Calculated properties

Na2LaBiTeS3 [Pm, No. 6] was studied in r2SCAN, where its shortest Bi nearest-neighbour distance equals 2.815 Å and its longest center-to-vertex distance in the Bi coordination polyhedron equals 3.055 Å.